Computed values

DFT-HSE06 gives the (110) surface of MnRhCoZn in F-43m (6.1 Å film) (remark: doubtful: it includes the strain energy of another functional's geometry) a surface energy of 1.48 J m⁻². DFT-r2SCAN gives MgRhSb (110) in F-43m, cubic (6.6 Å film) a surface energy of 1.03 J m⁻². DFT-HSE06 gives PdNi (11-20) in P3m1, trigonal (7.9 Å film) (remark: doubtful: it includes the strain energy of another functional's geometry) a surface energy of 1.46 J m⁻². MS0 gives IrRh (001) in Pmmn, orthorhombic (10.8 Å film) (remark: doubtful: it includes the strain energy of another functional's geometry) a surface energy of 2.72 J m⁻². DFT-HSE06 gives Hf4RuRh3 (100) in I4/mmm, tetragonal (4.5 Å film) (remark: doubtful: it includes the strain energy of another functional's geometry) a surface energy of 1.72 J m⁻². DFT-PBEsol gives Zr3Fe2Ir (110) in P4/mmm, tetragonal (9.0 Å film) a surface energy of 1.97 J m⁻². r²SCAN+SOC predicts that CsNa2F3 (010) in Immm, orthorhombic (9.1 Å film) has a surface energy of 0.34 J m⁻². DFT (LDA) predicts that the (100) surface of Ga4NAs2Sb in I-42m (13.8 Å film) (remark: doubtful: it includes the strain energy of another functional's geometry) has a surface energy of 1.10 J m⁻².